Ga4ZnP4S in Imm2
functional: DFT (r2SCAN)
formation energy: -0.59 eV/atom

AgNa5Te3 in P3m1
functional: r2SCAN+rVV10
formation energy: -0.92 eV/atom

Mo2ZnLi2N4 in P-3m1
functional: DFT (r2SCAN)
formation energy: -0.62 eV/atom

NiAs-type MoN
functional: DFT (r2SCAN)
formation energy: -0.46 eV/atom
measured: MoN (phase not stated): formation enthalpy = -70 kJ/mol

PtCaSb in Pnma
functional: DFT (r2SCAN)
formation energy: -1.09 eV/atom

TlSb in Fm-3m
functional: DFT-PBEsol
formation energy: 0.17 eV/atom

WPb2O5 in Cc
functional: DFT-PBEsol
formation energy: -1.73 eV/atom

I-Cu2WS4 in I-42m
functional: DFT (r2SCAN)
formation energy: -0.47 eV/atom

BeLi2F4 in Cmcm
functional: r2SCAN+rVV10
formation energy: -3.34 eV/atom
measured: BeLi2F4 (R-3): formation enthalpy = -3.3716 eV/atom (298 K)

GaCsSe2-mC16
functional: r2SCAN+rVV10
formation energy: -1.16 eV/atom

Ti2ZrO3 in P-62m
functional: DFT (r2SCAN)
formation energy: -2.79 eV/atom

WTlKO4 in P-1
functional: DFT (r2SCAN)
formation energy: -2.07 eV/atom